Calculated properties

In experiments on La (Fm-3m), the Debye temperature is 132 K (fcc). In experiments on La (P63/mmc), the transverse speed of sound is 1.5 km/s. In experiments on La (α, P63/mmc), the longitudinal speed of sound is 2770 m/s. According to PET-OMAD-S (machine-learned potential), fcc La (space group Fm-3m) has a longitudinal sound velocity v_l (polycrystalline) of 2.094 km/s, a polycrystalline transverse sound velocity of 0.486 km/s and a Debye temperature (elastic) of 51.12 K.

At the DFT-PBEsol level, AlGaIn4N6 (space group Pm) shows a longitudinal sound velocity v_l (polycrystalline) of 6.119 km/s, a polycrystalline transverse sound velocity of 3.216 km/s and a Debye temperature (elastic) of 446.0 K.

At the DFT-r2SCAN level, BePSb3Si2Zn (space group P1) shows a longitudinal sound velocity v_l (polycrystalline) of 5.230 km/s, a polycrystalline transverse sound velocity of 3.110 km/s and a Debye temperature (elastic) of 357.1 K.

At the DFT-PBEsol level, ordered AlTa0.5Nb0.5O4 (space group Imm2) shows a longitudinal sound velocity v_l (polycrystalline) of 7.859 km/s, a polycrystalline transverse sound velocity of 4.346 km/s and a Debye temperature (elastic) of 662.5 K.

At the PET-OMat-S (machine-learned potential) level, V6InSb (space group Pm-3) shows a longitudinal sound velocity v_l (polycrystalline) of 4.974 km/s, a polycrystalline transverse sound velocity of 1.923 km/s and a Debye temperature (elastic) of 261.9 K.

According to DFT-PBEsol, Y4GaSi3 (space group Cm) (remark: doubtful: it relaxed to a cell whose proportions differ from the given one's by over 8%) has a longitudinal sound velocity v_l (polycrystalline) of 6.015 km/s, a polycrystalline transverse sound velocity of 3.650 km/s and a Debye temperature (elastic) of 431.4 K.

At the DFT-PBEsol level, ordered SrNiSi2.5Ge0.5 (space group Amm2) shows a longitudinal sound velocity v_l (polycrystalline) of 5.994 km/s, a polycrystalline transverse sound velocity of 3.495 km/s and a Debye temperature (elastic) of 449.2 K.

According to DFT-r2SCAN, ordered Si0.75Ge0.25C (space group P-43m) has a longitudinal sound velocity v_l (polycrystalline) of 10.93 km/s, a polycrystalline transverse sound velocity of 6.957 km/s and a Debye temperature (elastic) of 1033 K.

At the DFT-PBEsol level, K3Lu3S5Se (space group P31m) shows a longitudinal sound velocity v_l (polycrystalline) of 4.114 km/s, a polycrystalline transverse sound velocity of 2.379 km/s and a Debye temperature (elastic) of 269.6 K.

According to DFT-PBEsol, CuInMgS2Te (space group Cm) has a longitudinal sound velocity v_l (polycrystalline) of 4.351 km/s, a polycrystalline transverse sound velocity of 2.090 km/s and a Debye temperature (elastic) of 241.7 K.

At the PET-MAD-S 1.6 (machine-learned potential) level, CuPtSb (space group F-43m) shows a longitudinal sound velocity v_l (polycrystalline) of 3.424 km/s, a polycrystalline transverse sound velocity of 0.930 km/s and a Debye temperature (elastic) of 119.0 K.

At the PET-OMAD-S (machine-learned potential) level, IrRhCuGa (space group F-43m) shows a longitudinal sound velocity v_l (polycrystalline) of 4.965 km/s, a polycrystalline transverse sound velocity of 2.534 km/s and a Debye temperature (elastic) of 359.5 K.

According to DFT-PBEsol, Mn2NbZr (space group P4/mmm) has a longitudinal sound velocity v_l (polycrystalline) of 5.955 km/s, a polycrystalline transverse sound velocity of 2.988 km/s and a Debye temperature (elastic) of 407.5 K.

According to DFT-PBEsol, B2Fe2Ga (space group Cmmm) has a longitudinal sound velocity v_l (polycrystalline) of 6.821 km/s, a polycrystalline transverse sound velocity of 3.549 km/s and a Debye temperature (elastic) of 569.2 K.

According to PET-OMat-S (machine-learned potential), CoIn4 (space group Pm-3m) has a longitudinal sound velocity v_l (polycrystalline) of 3.423 km/s, a polycrystalline transverse sound velocity of 1.758 km/s and a Debye temperature (elastic) of 200.2 K.

At the DFT-PBEsol level, HfIn5Pt4 (space group C2/m) shows a longitudinal sound velocity v_l (polycrystalline) of 3.900 km/s, a polycrystalline transverse sound velocity of 1.907 km/s and a Debye temperature (elastic) of 235.3 K.